Ni<sub>2</sub>Cu(001) surface [C2/c], d<sub>slab</sub> = 8.1 Å
functional: r2SCAN meta-GGA
surface energy γ: 1.84 J/m^2

Ga<sub>2</sub>Ge<sub>2</sub>O<sub>7</sub>(010) surface [C2/m], d<sub>slab</sub> = 12.8 Å
functional: HSE06 hybrid DFT
surface energy γ: 0.82 J/m^2

MgCe(110) surface [Pm-3m], d<sub>slab</sub> = 8.0 Å
functional: DFT (PBEsol)
surface energy γ: 1.00 J/m^2

TiMnO4 [I-4m2], (100) surface, 7.4 Å film
functional: SevenNet-l3i5 (machine-learned potential)
surface energy γ: 0.61 J/m^2